Q: What does HSE06+D3 give for a two-dimensional structure of B₂S₂O₉ [#5] (layer count 2)?
A: The electron affinity χ is 1.56 eV.

Task: estimate the GGA-PBEsol result for InGa₄N₄Sb [#8].
Answer: atomic volume 14.6 Å³/atom

Task: estimate the r²SCAN result for a film with its surfaces parallel to the (010) planes of Co₅NiGa₆ (approximately 12 Å thick, {110} in cubic notation, with iron replacing the outermost cobalt) (remark: doubtful).
Answer: E_vac − EF 4.54 eV

Q: What does GGA-PBEsol give for a neutral vacant Hf site in HfNi₇As₂ [#139] (relative to the pure elements, supercell of 50 atoms)?
A: The formation energy is 4.13 eV.

Task: estimate the r²SCAN result for substitutional Ca on the Sr site in SrAuAg [#62] (1 in every 8 substituted).
Answer: lattice parameter a 7.531 Å, b-axis lattice constant 4.715 Å, c-axis lattice parameter 8.309 Å, avg. dopant–NN distance (16 neighbors) 3.503 Å and volume change per atom -1.216 %

Q: What does r²SCAN give for C substituting for N (next to 4 Nb, 1 Ti and 1 Zr) in Zr2TiNbN4 [P4mm] (1 in 16)?
A: The lattice parameter a is 3.168 Å, the c-axis lattice parameter is 8.943 Å, the avg. dopant–NN distance (6 neighbors) is 2.170 Å and the volume change per atom is 0.405 %.

Q: What does HSE give for the (100) surface of W2RuNi [I4/mmm] (3.8 Å film) (remark: doubtful: it includes the strain energy of another functional's geometry)?
A: The E_surf is 3.18 J m-2.

Q: What does r²SCAN give for substitutional Ag on the Rh site in RhPtGe₂ [#31] (1 in every 8 substituted)?
A: The ΔE_sub is 1.93 eV.

Q: What does GGA-PBEsol give for substitutional Re on the Ti site in TiSi₂ [#153] (1 in every 9 substituted)?
A: The electronic density of states near the Fermi level (within about 0.4 eV) is 0.347 states/eV per atom.

Q: What does optPBE-vdW give for substitutional Ir on the Ga site in L21 FeCo₂Ga (1 in every 8 substituted)?
A: The electronic density of states near the Fermi level (within about 0.4 eV) is 0.642 states/eV per atom, the spin polarization around the Fermi energy is -30.77 %, the cell spin magnetic moment is 42.57 μ_B and the highest spin moment of any atom is 2.737 μ_B.

Q: What does GGA-PBEsol give for SrSc₂SnO₆ [#146]?
A: The CBM effective mass is 0.56 m0.

Q: What does r²SCAN give for a neutral vacant O site (site 3 of 4) in CaCuW₂O₈ [#2] (supercell of 36 atoms)?
A: The maximum change in position of a host atom is 0.793 Å.

Task: estimate the r²SCAN+D3(BJ) result for a neutral Au vacancy in a sheet of AuInTe2 (32-atom cell).
Answer: ionization potential (IP) 5.49 eV

Q: What does DFT-LDA give for a neutral native P interstitial in Y₂Pd₆P₃ [#157] (supercell of 33 atoms)?
A: The electronic density of states near the Fermi level (within about 0.4 eV) is 0.423 states/eV per atom.

Task: estimate the BEEF-vdW result for a neutral vacant W site in Ti₂WCu [#123] (supercell of 32 atoms).
Answer: electronic density of states near the Fermi level (within about 0.4 eV) 1.071 states/eV per atom

Task: estimate the HLE17 result for the (010) facet of SrVO₃ [#11] (7.9 Å thick film) (remark: doubtful).
Answer: highest spin moment of any atom 1.010 μ_B

Q: What does rev-vdW-DF2 give for TiSnSSe₃ [#6]?
A: The formation energy is -0.75 eV atom⁻¹.

Q: What does r²SCAN+D3(BJ) give for substitutional Sb on the Te site in K₂Li₂SeTe [#99] (1 in every 4 substituted)?
A: The calculated max. energy gap near EF is 2.171 eV and the calculated occupied-unoccupied gap is 0.000 eV.

Task: estimate the GGA-PBEsol result for RbCaCO3F [P-6m2] (remark: doubtful).
Answer: hole effective mass (harmonic mean over directions) 1.514 m0

Task: estimate the r²SCAN result for the (100) facet of Ba₂Cu₃O₅ [#65] (4.0 Å thick film).
Answer: E_surf 0.82 J m-2

Task: estimate the HSE result for a neutral vacant Si site in Hf₂AlSi₂ [#71] (relative to the pure elements, supercell of 30 atoms) (remark: doubtful: it includes the strain energy of another functional's geometry).
Answer: formation energy 1.28 eV

Q: What does r²SCAN give for Cu2ZnI4 [I-42m]?
A: The lattice parameter a is 6.072 Å and the c-axis lattice parameter is 11.91 Å.

Task: estimate the HISS+SOC result for the (100) surface of In2AlAs2Sb [I-4m2] (4.3 Å film).
Answer: calculated minimum direct band gap 1.923 eV

Task: estimate the LAK result for substitutional Ge on the Si site in Pd₂Si [#129] (1 in every 8 substituted) (remark: doubtful: it includes the strain energy of another functional's geometry).
Answer: ΔE_sub 0.32 eV